* ordered Mg$_{0.25}$Zn$_{0.75}$Sb (space group No. 4), temperature: 600, bands: hse06, carriers: holes, doping: 19: phonons at Γ and the response to a field (r2SCAN+rVV10) static dielectric constant used in AMSET 25.1, effective polar optical phonon energy ħω_po 17 meV
* ilmenite-type ZnGeO3 (space group R-3), temperature: 300, bands: hse06, carriers: electrons, doping: 19: phonons at Γ and the response to a field (r2SCAN) static dielectric constant used in AMSET 14.1, effective polar optical phonon energy ħω_po 67 meV
* PbSn$_3$Se$_4$ (space group No. 11), temperature: 900, bands: hse06, carriers: electrons, doping: 19: phonons at Γ and the response to a field (r2SCAN+rVV10) static dielectric constant used in AMSET 34.2, effective polar optical phonon energy ħω_po 21 meV
* ZrSn2Se4 (space group Pbam): phonons at Γ and the response to a field (r2SCAN+rVV10) static dielectric constant used in AMSET 24.7, effective polar optical phonon energy ħω_po 19 meV
* AgCuSc$_2$Te$_4$ (space group No. 160), temperature: 900, bands: hse06, carriers: electrons, doping: 19: phonons at Γ and the response to a field (r2SCAN) static dielectric constant used in AMSET 20.2, effective polar optical phonon energy ħω_po 25 meV
* MgZn$_2$As$_2$ (space group No. 164), temperature: 600, bands: hse06, carriers: electrons, doping: 19: phonons at Γ and the response to a field (r2SCAN) static dielectric constant used in AMSET 28.8, effective polar optical phonon energy ħω_po 30 meV
* HgTe5 (space group P3221), temperature: 300, bands: hse06, carriers: electrons, doping: 19: phonons at Γ and the response to a field (r2SCAN+rVV10) static dielectric constant used in AMSET 35.8, effective polar optical phonon energy ħω_po 11 meV
* CaPb4Te5 (space group I4/m), temperature: 600, bands: hse06, carriers: holes, doping: 19: phonons at Γ and the response to a field (r2SCAN+rVV10) static dielectric constant used in AMSET 97.5, effective polar optical phonon energy ħω_po 15 meV
* ZnGa2SiSb4 (space group I-42m), temperature: 600, bands: hse06, carriers: electrons, doping: 19: phonons at Γ and the response to a field (r2SCAN+rVV10) static dielectric constant used in AMSET 15.6, effective polar optical phonon energy ħω_po 25 meV
* Cd$_2$Te$_3$O$_8$ (space group No. 1): phonons at Γ and the response to a field (r2SCAN) static dielectric constant used in AMSET 13.2, effective polar optical phonon energy ħω_po 42 meV
* FeTiTe (space group F-43m), temperature: 300, bands: hse06, carriers: holes, doping: 19: phonons at Γ and the response to a field (r2SCAN) static dielectric constant used in AMSET 35.4, effective polar optical phonon energy ħω_po 45 meV
* HgBe$_2$Te$_3$ (space group No. 43), temperature: 900, bands: hse06, carriers: holes, doping: 19: phonons at Γ and the response to a field (r2SCAN) static dielectric constant used in AMSET 12.1, effective polar optical phonon energy ħω_po 17 meV